First-principles data

| crystal | space group | case | functional | result |
|---|---|---|---|---|
| orthorhombic ZrHf₂NbN₄ | Cmmm, #65 | +2.4% uniaxial strain along [010] | DFT-PBEsol | lattice parameter a 6.308 angstrom; b 9.181 angstrom; lattice parameter c 3.157 angstrom; calculated density 10.85 g cm⁻³; mean nearest-neighbour distance 2.229 angstrom; minimum first-shell distance around Hf 2.231 angstrom |
| Ga2AlN2As | P3m1 | on the lattice of Ga2AlN2P | WC | average DOS within approximately ±0.4 eV of the Fermi level 0.111 states/eV per atom |
| trigonal ordered Mg₀.₂₅Cd₀.₇₅Se₀.₅Te₀.₅ | P3m1, #156 | - | PBE+D3 | calculated energy band gap 0.46 eV |
| orthorhombic MnFe₂ | Cmmm, #65 | +1% biaxial strain in the (001) plane | DFT-PBE | lattice parameter a 4.038 angstrom; b 8.461 angstrom; lattice parameter c 3.988 angstrom; calculated density 8.123 g cm⁻³; mean nearest-neighbour distance 2.431 angstrom; minimum first-shell distance around Mn 2.420 angstrom |